DFT results

Crystal  Space group  Theory  Hole mass (harmonic mean over directions) [m_e]
In8S2Se5Te  Pm  r2SCAN+D3(BJ)  0.255